Computed values

Calculations on CaPd2PAs (I4mm, no. 107) with WC (remark: doubtful: it includes the strain energy of another functional's geometry) yield an enthalpy of formation of -0.8 eV atom⁻¹.
With PBEsol, we obtain for ordered Mg0.25Cd0.75Te (Cm, no. 8) an enthalpy of formation of -0.5 eV atom⁻¹.
With r²SCAN+rVV10, we obtain for NaAlI4 (I-4) (remark: doubtful: it includes the strain energy of another functional's geometry) an enthalpy of formation of -1.2 eV atom⁻¹.
Calculations on In2Al5P4Sb3 (Cm, no. 8) with PET-OMat-S+D3(BJ) (machine-learned potential) yield an enthalpy of formation of -0.2 eV atom⁻¹.
With PET-OMat-S (machine-learned potential), we obtain for NbCoAl (Pnma, no. 62) an enthalpy of formation of -0.3 eV atom⁻¹.
Calculations on ordered Cu2SiSe0.5S2.5 (Cm, no. 8) with PBEsol yield an enthalpy of formation of -0.5 eV atom⁻¹.
Calculations on Fe2P-type Pt2Ge (P-62m) with PET-OMat-S (machine-learned potential) yield an enthalpy of formation of -0.3 eV atom⁻¹.
With rVV10, we obtain for PuI3 (plutonium(III) iodide) (Cmcm, no. 63) an enthalpy of formation of -1.6 eV atom⁻¹. Experimentally, it has a formation enthalpy of -133 kcal/mol (298 K).
Calculations on HfSe2 (hafnium(IV) selenide) (R-3m, no. 166) with r²SCAN+D3(BJ) yield an enthalpy of formation of -1.5 eV atom⁻¹.
Calculations on HfCo4Ge6 (I-42m) with r²SCAN+rVV10 (remark: doubtful: it includes the strain energy of another functional's geometry) yield an enthalpy of formation of -0.2 eV atom⁻¹.
With PBEsol, we obtain for InNiSb (F-43m) an enthalpy of formation of -0.2 eV atom⁻¹.
Calculations on FeBi2HfO6 (P21/c, no. 14) with AM05 (remark: doubtful: it includes the strain energy of another functional's geometry) yield an enthalpy of formation of -1.8 eV atom⁻¹.
Calculations on AuBi2F12 (P-1, no. 2) with rVV10 yield an enthalpy of formation of -1.7 eV atom⁻¹.
Calculations on KIrSe2 (R-3m) with HSE06 (remark: doubtful: it includes the strain energy of another functional's geometry) yield an enthalpy of formation of -0.8 eV atom⁻¹.
With r²SCAN, we obtain for NbW4AlN6 (P3m1, no. 156) an enthalpy of formation of -0.4 eV atom⁻¹.
Calculations on W2IrRh (P4/mmm) with PET-OMat-S (machine-learned potential) yield an enthalpy of formation of -0.2 eV atom⁻¹.
With HSE06, we obtain for CrIr4 (I4/m, no. 87) (remark: doubtful: it includes the strain energy of another functional's geometry) an enthalpy of formation of 0.1 eV atom⁻¹.
Calculations on Ca2Pd5PtAl4 (Cmmm, no. 65) with TPSS (remark: doubtful: it includes the strain energy of another functional's geometry) yield an enthalpy of formation of -0.8 eV atom⁻¹.
Calculations on SrZn2 (P63/mmc, no. 194) with SOGGA (remark: doubtful: it includes the strain energy of another functional's geometry) yield an enthalpy of formation of -0.1 eV atom⁻¹.
With optB88-vdW, we obtain for Rh5NiIn6 (P2/m, no. 10) (remark: doubtful: it includes the strain energy of another functional's geometry) an enthalpy of formation of -0.3 eV atom⁻¹.
Calculations on Ir2AuSi2 (I4/mmm) with r²SCAN+SOC (remark: doubtful: it includes the strain energy of another functional's geometry) yield an enthalpy of formation of -0.5 eV atom⁻¹.
With PBEsol, we obtain for Chevrel-phase SrMo6S8 an enthalpy of formation of -1.0 eV atom⁻¹.
Calculations on ordered BaSr0.25Ca0.75Bi (I-42m, no. 121) with HSE06 yield an enthalpy of formation of -0.8 eV atom⁻¹.
With HSE06, we obtain for TiRh5 (Cmmm, no. 65) (remark: doubtful: it includes the strain energy of another functional's geometry) an enthalpy of formation of -0.5 eV atom⁻¹.